Calculated properties

DFT (PBEsol) gives a lead-on-silver substitution in RbAgO [I4/mmm, #139] (substituted fraction x = 1/12) a substitution energy of 0.45 eV.

PET-OMAD-S (machine-learned potential) predicts that an aluminum-on-zinc substitution (site 1 of 2) in ordered Mg$_{0.5}$Zn$_{0.5}$O [Ama2, #40] (substituted fraction x = 1/8) has a substitution energy of -2.56 eV.

DFT (PBEsol) predicts that an iron-on-copper substitution in CuCr$_2$Se$_4$ [I4$_1$/amd, #141] (substituted fraction x = 1/4) has a substitution energy of 0.80 eV.

PET-OMat-S (machine-learned potential) predicts that an antimony-on-germanium substitution (site 3 of 5) in Sn$_3$Si$_3$CGe$_5$ [P3m1, #156] (substituted fraction x = 1/15) has a substitution energy of 0.69 eV.

DFT (PBEsol) gives an indium-on-germanium substitution in TiGeO$_4$ [Cmmm, #65] (substituted fraction x = 1/4) a substitution energy of 2.35 eV.

r2SCAN meta-GGA gives Zn substituting for Co in CoAl3 [P4/mmm] (1 in 8) a substitution energy of 1.37 eV.

AM05 predicts that a gold-on-lithium substitution in LiPd$_2$Sn [Fm$\bar{3}$m, #225] (substituted fraction x = 1/8) (remark: doubtful: it includes the strain energy of another functional's geometry) has a substitution energy of 0.90 eV.

rev-vdW-DF2 gives P substituting for Se (site 2 of 3) in ZrPt2Se6 [P-3m1] (1 in 24) a substitution energy of 0.55 eV.

r2SCAN meta-GGA gives a silver-on-gold substitution in L21 LuAu$_2$In (substituted fraction x = 1/16) a substitution energy of 0.64 eV.

vdW-DF gives Zn substituting for In (site 2 of 5) in In5AlAs6 [P1] (1 in 10) (remark: doubtful: it includes the strain energy of another functional's geometry) a substitution energy of 0.50 eV.

DFT (PBEsol) gives In substituting for Ge in Ge3Si3N8 [P-6] (1 in 6) a substitution energy of 2.94 eV.

r2SCAN meta-GGA gives a phosphorus-on-carbon substitution (site 1 of 2) in Si$_3$CGe$_2$ [Cm, #8] (substituted fraction x = 1/6) a substitution energy of -1.27 eV.

PET-OMat-S (machine-learned potential) predicts that a germanium-on-aluminum substitution in ordered Ga$_{0.75}$Al$_{0.25}$N [P3m1, #156] (substituted fraction x = 1/4) has a substitution energy of 3.21 eV.

SevenNet-0 (machine-learned potential) gives Al substituting for Si in β-cristobalite SiO2 [I-42d] (under +1% of biaxial strain in the (001) plane, 1 in 8) a substitution energy of 1.88 eV.

DFT-LDA predicts that a lithium-on-zinc substitution in kesterite Cu$_2$ZnSnS$_4$ (substituted fraction x = 1/4) (remark: doubtful: it includes the strain energy of another functional's geometry) has a substitution energy of -0.63 eV.

DFT (PBEsol) predicts that a tellurium-on-selenium substitution in ordered SnS$_{1.5}$Se$_{0.5}$ [Ima2, #46] (substituted fraction x = 1/4) (remark: doubtful: it includes the strain energy of another functional's geometry) has a substitution energy of 0.62 eV.

DFT (PBE) predicts that a germanium-on-bismuth substitution in CsBi$_2$ [Fd$\bar{3}$m, #227] (substituted fraction x = 1/16) (remark: doubtful: it includes the strain energy of another functional's geometry) has a substitution energy of 0.69 eV.

DFT-LDA predicts that Al substituting for Cu in SnCuO2 [P4mm] (1 in 8) (remark: doubtful: it includes the strain energy of another functional's geometry) has a substitution energy of -4.40 eV.

MACE-MPA-0 (machine-learned potential) gives a phosphorus-on-tin substitution in ordered Ge$_{0.875}$Sn$_{0.125}$ [P3m1, #156] (substituted fraction x = 1/4) a substitution energy of -0.06 eV.

PET-OMat-S (machine-learned potential) predicts that a germanium-on-boron substitution in RbMgBO$_3$ [P6$_3$/mmc, #194] (substituted fraction x = 1/6) has a substitution energy of 3.79 eV.

PBE+rVV10L gives a tin-on-niobium substitution in Ti$_2$NbN$_3$ [I4/mmm, #139] (substituted fraction x = 1/5) (remark: doubtful: it includes the strain energy of another functional's geometry) a substitution energy of 5.10 eV.

r2SCAN meta-GGA predicts that an oxygen-on-nitrogen substitution (site 2 of 6) in ordered Sc$_{0.5}$Al$_{0.5}$N [P3m1, #156] (substituted fraction x = 1/18) has a substitution energy of -1.96 eV.

MACE-MPA-0 (machine-learned potential) gives a tellurium-on-antimony substitution in InAlAsSb [P3m1, #156] (substituted fraction x = 1/9) a substitution energy of -0.54 eV.

SevenNet-0 (machine-learned potential) gives F substituting for O (next to 2 Zr) in Pb2ZrTiO6 [Pm] (1 in 18) a substitution energy of -0.80 eV.